Calculated properties

ZnSe (F-43m) with Li on 1.56% of the Zn sites (3.4×10²⁰ cm⁻³), periodic array of neutral dopants, at the undoped r2SCAN lattice, site symmetry -43m / r2SCAN meta-GGA (remark: not checked against measurements) / mean nearest-neighbor distance of Li 2.473 Å / displacement of Li from the lattice site 0.00 Å / mean nearest-neighbor distance of the replaced atom in the undoped host 2.454 Å